Task: estimate the DFT-PBEsol result for Al3B2Sb5 (R3m).
Answer: lowest optical phonon at the zone centre (negative if imaginary) 35.44 cm⁻¹

Q: What does DFT-PBEsol give for In5Al2P4As3 (R3m)?
A: The lowest optical phonon at the zone centre (negative if imaginary) is 28.69 cm⁻¹.

Q: What does DFT-PBEsol give for PtSi4C4Sn (P3m1) (+0.5% (11-20) biaxial strain)?
A: The lowest optical phonon at the zone centre (negative if imaginary) is 50.41 cm⁻¹.

As measured, unstrained ZnS (phase not stated) has an electronic permittivity of 5 and a refractive index of 2.356 (298 K). As measured, unstrained ZnS (wurtzite, P63mc) has a size of the birefringence of 0.02.
Q: What does DFT-PBEsol give for ZnS (P63mc) (+2% biaxial strain in the (0001) plane)?
A: The lowest optical phonon at the zone centre (negative if imaginary) is 17.85 cm⁻¹, the mean electronic relative permittivity is 6.113, the long-wavelength refractive index (mean over directions) is 2.472 and the birefringence (extraordinary less ordinary index) is -0.032.

Q: What does DFT-r2SCAN give for ZrAgGa2 (P4/mmm) (+3% (001) biaxial strain)?
A: The lowest optical phonon at the zone centre (negative if imaginary) is 90.24 cm⁻¹.

Task: estimate the DFT-r2SCAN result for Ni2In-type MnPtGa.
Answer: lowest optical phonon at the zone centre (negative if imaginary) 62.92 cm⁻¹

Task: estimate the HISS result for LaAlSi (P-6m2).
Answer: lowest optical phonon at the zone centre (negative if imaginary) 97.21 cm⁻¹

Q: What does rVV10 give for ZrMoSeTe3 (P3m1)?
A: The lowest optical phonon at the zone centre (negative if imaginary) is 19.30 cm⁻¹.

Task: estimate the PET-OMat-S+D3(BJ) (machine-learned potential) result for ZrS2Br2 (C2/m) (+2% (001) biaxial strain).
Answer: lowest optical phonon at the zone centre (negative if imaginary) 59.08 cm⁻¹

Q: What does DFT-PBEsol give for BeMg3Te4 (Cm) (uniaxial strain ∥ [010]: -1.5%)?
A: The lowest optical phonon at the zone centre (negative if imaginary) is 35.64 cm⁻¹, the mean electronic relative permittivity is 6.175 and the long-wavelength refractive index (mean over directions) is 2.485.

Q: What does DFT-HSE06 give for Y2ZrP3 (I4/mmm) (+1% biaxial strain in the (001) plane, other dimensions held)?
A: The lowest optical phonon at the zone centre (negative if imaginary) is 106.0 cm⁻¹.

Q: What does DFT-PBEsol give for Zr3Pd4P4 (I-42m)?
A: The lowest optical phonon at the zone centre (negative if imaginary) is -47.58 cm⁻¹.